Calculations on I incorporated on the Te sublattice (ITe) (3-fold site) in rhombohedral SnSb₂Te₄ [R-3m] (1 in 16) with TM (remark: doubtful: it includes the strain energy of another functional's geometry) yield a substitution energy E_sub of 0.24 eV.
Calculations on the (110) surface of cubic Hf₂MnRh [Fm-3m] (4.5 Å film) with DFT (PBEsol) yield a near-Fermi-level density of states (DOS, window half-width ≈ 0.2 eV) of 1.132 states/eV per atom, a degree of spin polarisation around EF of -40.29 % and a highest spin moment of any atom of 1.885 μ_B.
With N12-SX, we obtain for a (001)-cut slab of Tl₂ZrBr₆ (about 12 Å thick (on the ordered crystal's own axes), with Cl for the outermost Br) an ionization potential of 7.15 eV.
Calculations on monoclinic NaScP₂O₇ [C2] with r2SCANh yield a theoretical VBM–CBM gap of 6.51 eV.
Calculations on a neutral Pd vacancy in Mg10LaPd2 [P-1] (26-atom cell, from the pure elements) with hybrid DFT (HSE06) (remark: doubtful: it includes the strain energy of another functional's geometry) yield an E_f of 2.72 eV.
With r2SCAN+D3(BJ), we obtain for an ultrathin sheet of monoclinic CaThI₆ [C2/m] (2 layers) a mean nearest-neighbour distance of 3.074 Å, a height difference Δz between the highest and lowest atoms of 10.84 Å and a mean interlayer distance of 6.510 Å.
Calculations on Hf incorporated on the Ti sublattice (HfTi) in rhombohedral CaTiSb₂ [R-3m] (25% Hf) with hybrid DFT (HSE06) yield a near-Fermi-level density of states (DOS, window half-width ≈ 0.4 eV) of 0.229 states/eV per atom.
Calculations on monoclinic Ni₂Cu₃Al₂In₃ [Cm] with DFT (r2SCAN) yield a V/N of 15.3 Å³/atom.
With DFT (PBEsol), we obtain for Cl substituting for Se (next to 1 Sn and 2 W) in a sheet of W2SnS4Se2 (25% Cl) (remark: doubtful) a work function of 5.11 eV.
With DFT (PBEsol), we obtain for a neutral Li vacancy in LiCrP2O7 [P21] (44-atom cell) a net μ_spin per cell of 11 μ_B and a highest spin moment of any atom of 2.380 μ_B.
With HSE12, we obtain for an ultrathin sheet of TeSe₂ a theoretical widest band gap in the vicinity of the Fermi level of 1.101 eV and a theoretical gap between the highest occupied and lowest unoccupied levels of 1.101 eV.
With DFT (r2SCAN), we obtain for LaAlGe2 [Cmcm] a near-Fermi-level density of states (DOS, window half-width ≈ 0.2 eV) of 0.344 states/eV per atom.
With DFT (PBEsol), we obtain for Mo incorporated on the Ta sublattice (MoTa) in cubic K₄Ta₃BiO₁₂ [Im-3m] (1 in 6) a substitution energy E_sub of 3.01 eV.
Calculations on orthorhombic Cd₂Hg₄Zn₆Te₉Se₃ [Fmm2] with MACE-MPA-0 (machine-learned potential) yield a speed of sound (shear waves, polycrystal) of 1.630 km s⁻¹ and a θD from elastic constants of 172.1 K.
With MS-PBEl, we obtain for the (110) surface of tetragonal WMo₂Cr [P4/mmm] (4.3 Å film) a near-Fermi-level density of states (DOS, window half-width ≈ 0.2 eV) of 1.051 states/eV per atom.
Calculations on a neutral O interstitial defect (Oᵢ) in orthorhombic Si₆CGe₅ [C222] (24-atom cell) with SCAN yield a theoretical widest band gap in the vicinity of the Fermi level of 0.491 eV and a theoretical gap between the highest occupied and lowest unoccupied levels of 0.491 eV.